Simulation summary

We ran rev-vdW-DF2 on an ordered monolayer of the phosphonic acid C11H25O3P (R-PO(OH)2 → RPO3H* + ½ H2, R = undecyl) on bare Ni(111) surface (1-molecule cell, 3.85 molecules/nm²) (remark: not checked against measurements; uncertain by about 0.2 μB) and found that its FM slab spin moment difference, coated minus uncoated is 0.2 μB per molecule.
We ran r2SCAN+rVV10 on rev-vdW-DF2 geometries on an ordered monolayer of the alcohol C12H26O (R-OH → RO* + ½ H2, R = dodecyl) on bare Co(0001) surface (1-molecule cell, 4.76 molecules/nm²) (remark: not checked against measurements; uncertain by about 0.2 μB) and found that its FM slab spin moment difference, coated minus uncoated is 0.4 μB per molecule.